Calculated properties

Crystal; Case; Method; Remark; Result
amorphous 2:1:1 indium-gallium-zinc oxide; In atom (bonded to 5 O at 2.02 to 2.27 Å), melt-quench model no. 4, without defects; LAK on r²SCAN geometries; "such values missed their lab check, which had only other elements; a learned potential made the glass"; quadrupole coupling C_Q of ¹¹⁵In -194 MHz
amorphous 3:1:1 indium-gallium-zinc oxide; "In atom (bonded to 6 O; 3.94 Å from the defect) at interstitial H (charge -1; as a hydroxyl; nearest metals Ga at 2.4 Å, Zn at 2.7 Å, Ga at 2.8 Å, Zn at 2.8 Å and Zn at 3.0 Å)"; r²SCAN; "such values missed their lab check, which had only other elements; a learned potential made the glass; it may ionize in a larger cell; metals trap two of the electrons, and in HSE06 such forms are almost never as stable as charge +1; includes a lasting rearrangement of the glass"; "quadrupole coupling C_Q of ¹¹⁵In 123 MHz; field-gradient asymmetry η 0.31"
amorphous InGaZnO4; "In atom (bonded to 6 O; 2.60 Å from the defect) at interstitial H (charge +1; as a hydroxyl; nearest metals Zn at 2.3 Å, Zn at 2.3 Å, Zn at 2.5 Å, In at 2.6 Å and Ga at 2.9 Å)"; HSE06 on r²SCAN geometries; "such values missed their lab check, which had only other elements; a learned potential made the glass"; quadrupole coupling C_Q of ¹¹⁵In 246 MHz
amorphous 2:2:1 indium-gallium-zinc oxide; "In atom (neighbours O at 2.09, 2.10 and 2.17 Å; H at 1.75 Å; nearest metal In at 3.42 Å; 1.75 Å from the defect) at interstitial H (charge -1; as H on metal; nearest metals In at 1.7 Å, In at 3.1 Å, In at 3.2 Å, Ga at 3.4 Å and Ga at 3.5 Å)"; LAK on r²SCAN geometries; "such values missed their lab check, which had only other elements; a learned potential made the glass; usually not the lowest form at this charge; includes a lasting rearrangement of the glass"; "quadrupole coupling C_Q of ¹¹⁵In -323 MHz; field-gradient asymmetry η 0.82"
amorphous In-Ga-Zn oxide (In:Ga:Zn = 1:1:2); In atom (bonded to 5 O at 2.04 to 2.23 Å), defect-free, quenched sample 2; HSE06 on r²SCAN geometries; "such values missed their lab check, which had only other elements; a learned potential made the glass; the sign means little, as η is near 1"; quadrupole coupling C_Q of ¹¹⁵In -331 MHz
amorphous In-Ga oxide (In:Ga = 3:1); In atom (bonded to 7 O at 2.11 to 2.60 Å), defect-free, quenched sample 1; LAK on r²SCAN geometries; "such values missed their lab check, which had only other elements; a learned potential made the glass"; quadrupole coupling C_Q of ¹¹⁵In -159 MHz
amorphous In-Ga-Zn oxide (In:Ga:Zn = 5:1:3); "In atom (bonded to 6 O; 3.02 Å from the defect) at interstitial H (charge -1; as a hydroxyl; nearest metals Zn at 2.3 Å, Zn at 2.6 Å, Zn at 2.6 Å, In at 2.7 Å and Ga at 3.0 Å)"; HSE06 on r²SCAN geometries; "such values missed their lab check, which had only other elements; a learned potential made the glass; it may ionize in a larger cell; metals trap two of the electrons, and in HSE06 such forms are almost never as stable as charge +1"; quadrupole coupling C_Q of ¹¹⁵In -86 MHz
amorphous In2O3; "In atom (bonded to 5 O; 3.74 Å from the defect) at an O vacancy holding one H (charge +1; as H on metal; the missing O was bonded to 3 In; nearest metals In at 1.9 Å, In at 2.3 Å, In at 2.4 Å, In at 3.4 Å and In at 4.0 Å)"; HSE06 on r²SCAN geometries; "such values missed their lab check, which had only other elements; a learned potential made the glass"; quadrupole coupling C_Q of ¹¹⁵In -92 MHz
amorphous indium gallium oxide with an atomic In:Ga ratio of 1:2; "In atom (bonded to 6 O; 3.72 Å from the defect) at interstitial H (charge -1; as a hydroxyl; nearest metals In at 2.6 Å, In at 2.8 Å, Ga at 2.9 Å, Ga at 3.0 Å and Ga at 3.4 Å)"; HSE06 on r²SCAN geometries; "such values missed their lab check, which had only other elements; a learned potential made the glass; metals trap two of the electrons, and in HSE06 such forms are almost never as stable as charge +1"; quadrupole coupling C_Q of ¹¹⁵In 288 MHz
amorphous In-Ga-Zn oxide (In:Ga:Zn = 4:2:3); "In atom (bonded to 5 O; 3.08 Å from the defect) at interstitial H (charge +1; as a hydroxyl; nearest metals In at 2.6 Å, In at 2.6 Å, In at 2.7 Å, Ga at 2.8 Å and In at 3.0 Å)"; r²SCAN; "such values missed their lab check, which had only other elements; a learned potential made the glass"; "quadrupole coupling C_Q of ¹¹⁵In -162 MHz; field-gradient asymmetry η 0.51"
amorphous In-Ga-Zn oxide (In:Ga:Zn = 3:1:2); "In atom (bonded to 5 O; 2.81 Å from the defect) at interstitial H (charge -1; as a hydroxyl; nearest metals Zn at 2.3 Å, Ga at 2.4 Å, Zn at 2.7 Å, In at 2.8 Å and Ga at 2.8 Å)"; HSE06 on r²SCAN geometries; "such values missed their lab check, which had only other elements; a learned potential made the glass; it may ionize in a larger cell; metals trap two of the electrons, and in HSE06 such forms are almost never as stable as charge +1; includes a lasting rearrangement of the glass"; quadrupole coupling C_Q of ¹¹⁵In -174 MHz
amorphous indium zinc oxide with an atomic In:Zn ratio of 1:2; "In atom (bonded to 5 O; to 6 O without the defect; 2.19 Å from the defect) at an O vacancy (charge 0; the missing O was bonded to 2 In and 3 Zn; nearest metals Zn at 2.0 Å, In at 2.0 Å, Zn at 2.1 Å, In at 2.2 Å and Zn at 2.5 Å)"; LAK on r²SCAN geometries; "such values missed their lab check, which had only other elements; a learned potential made the glass; it may ionize in a larger cell; the sign means little, as η is near 1"; quadrupole coupling C_Q of ¹¹⁵In 216 MHz
amorphous indium zinc oxide with an atomic In:Zn ratio of 2:1; "In atom (bonded to 6 O; 2.68 Å from the defect) at interstitial H (charge +1; as a hydroxyl; nearest metals Zn at 2.4 Å, In at 2.7 Å, In at 2.7 Å, Zn at 2.8 Å and In at 2.9 Å)"; r²SCAN; "such values missed their lab check, which had only other elements; a learned potential made the glass; includes a lasting rearrangement of the glass"; "quadrupole coupling C_Q of ¹¹⁵In 140 MHz; field-gradient asymmetry η 0.41"
amorphous In-Zn oxide (In:Zn = 5:1); "In atom (bonded to 6 O and 1 H; to 6 O without the defect; 2.02 Å from the defect) at interstitial H (charge -1; as H on metal; nearest metals In at 1.9 Å, In at 2.0 Å, In at 2.2 Å, In at 3.2 Å and Zn at 3.3 Å)"; HSE06 on r²SCAN geometries; "such values missed their lab check, which had only other elements; a learned potential made the glass; usually not the lowest form at this charge"; quadrupole coupling C_Q of ¹¹⁵In -96 MHz
amorphous In-Ga-Zn oxide (In:Ga:Zn = 1:2:1); "In atom (bonded to 6 O; 3.78 Å from the defect) at an O vacancy holding one H (charge -1; as H on metal; the missing O was bonded to 3 In and 1 Ga; nearest metals Ga at 2.3 Å, In at 2.3 Å, In at 2.4 Å, In at 2.5 Å and Zn at 3.1 Å)"; HSE06 on r²SCAN geometries; "such values missed their lab check, which had only other elements; a learned potential made the glass; it may ionize in a larger cell; metals trap two of the electrons, and in HSE06 such forms are almost never as stable as charge +1; includes a lasting rearrangement of the glass; the sign means little, as η is near 1"; quadrupole coupling C_Q of ¹¹⁵In 226 MHz
amorphous indium zinc oxide with an atomic In:Zn ratio of 1:1; "In atom (bonded to 5 O; to 6 O without the defect; 2.23 Å from the defect) at an O vacancy holding one H (charge +1; as H on metal; the missing O was bonded to 4 In; nearest metals In at 2.1 Å, In at 2.2 Å, In at 2.2 Å, In at 2.4 Å and Zn at 3.5 Å)"; r²SCAN; "such values missed their lab check, which had only other elements; a learned potential made the glass"; "quadrupole coupling C_Q of ¹¹⁵In -211 MHz; field-gradient asymmetry η 0.55"
amorphous In-Ga-Zn oxide (In:Ga:Zn = 4:1:1); "In atom (bonded to 5 O; 3.74 Å from the defect) at an O vacancy (charge 0; the missing O was bonded to 3 In; nearest metals In at 1.5 Å, In at 1.9 Å, In at 2.9 Å, In at 3.5 Å and In at 3.7 Å)"; LAK on r²SCAN geometries; "such values missed their lab check, which had only other elements; a learned potential made the glass; the structure isn't a minimum in HSE06"; quadrupole coupling C_Q of ¹¹⁵In 153 MHz
amorphous indium gallium oxide with an atomic In:Ga ratio of 1:5; "In atom (bonded to 5 O; 3.08 Å from the defect) at an O vacancy (charge 0; the missing O was bonded to 3 Ga; nearest metals Ga at 1.5 Å, Ga at 1.6 Å, Ga at 2.3 Å, In at 3.1 Å and Ga at 3.4 Å)"; r²SCAN; "such values missed their lab check, which had only other elements; a learned potential made the glass"; "quadrupole coupling C_Q of ¹¹⁵In -192 MHz; field-gradient asymmetry η 0.76"
amorphous indium zinc oxide with an atomic In:Zn ratio of 1:5; "In atom (bonded to 4 O and 1 H; to 5 O without the defect; 2.10 Å from the defect) at an O vacancy holding one H (charge +1; as H on metal; the missing O was bonded to 3 In; nearest metals In at 2.1 Å, In at 2.2 Å, In at 2.9 Å, In at 3.5 Å and Zn at 3.6 Å)"; r²SCAN; "such values missed their lab check, which had only other elements; a learned potential made the glass"; "quadrupole coupling C_Q of ¹¹⁵In -418 MHz; field-gradient asymmetry η 0.78"
amorphous indium gallium oxide with an atomic In:Ga ratio of 2:1; In atom (bonded to 6 O at 2.14 to 2.55 Å), melt-quench model no. 1, without defects; r²SCAN; "such values missed their lab check, which had only other elements; a learned potential made the glass"; "quadrupole coupling C_Q of ¹¹⁵In -154 MHz; field-gradient asymmetry η 0.79"
amorphous 10:1:1 indium-gallium-zinc oxide; "In atom (bonded to 7 O; to 6 O without the defect; 3.21 Å from the defect) at interstitial H (charge -1; as a hydroxyl; nearest metals In at 2.4 Å, In at 2.5 Å, In at 2.5 Å, In at 2.6 Å and In at 3.1 Å)"; HSE06 on r²SCAN geometries; "such values missed their lab check, which had only other elements; a learned potential made the glass; it may ionize in a larger cell; metals trap two of the electrons, and in HSE06 such forms are almost never as stable as charge +1; includes a lasting rearrangement of the glass"; quadrupole coupling C_Q of ¹¹⁵In 261 MHz
amorphous In-Ga-Zn oxide (In:Ga:Zn = 5:1:6); "In atom (bonded to 5 O; 3.98 Å from the defect) at an O vacancy (charge +2; the missing O was bonded to 4 In; nearest metals In at 1.7 Å, In at 2.1 Å, In at 2.3 Å, In at 2.5 Å and Zn at 3.2 Å)"; LAK on r²SCAN geometries; "such values missed their lab check, which had only other elements; a learned potential made the glass; includes a lasting rearrangement of the glass"; quadrupole coupling C_Q of ¹¹⁵In -225 MHz
amorphous 1:1:4 indium-gallium-zinc oxide; "In atom (bonded to 5 O; to 6 O without the defect; 3.58 Å from the defect) at an O vacancy holding one H (charge +1; as H on metal; the missing O was bonded to 4 Zn; nearest metals Zn at 2.0 Å, Zn at 2.0 Å, Zn at 2.0 Å, Zn at 3.0 Å and Zn at 3.4 Å)"; LAK on r²SCAN geometries; "such values missed their lab check, which had only other elements; a learned potential made the glass"; quadrupole coupling C_Q of ¹¹⁵In -187 MHz